Computed values

We ran r2SCAN on SiB3 (space group Imma) and found that its formation enthalpy is -0.04 eV atom⁻¹.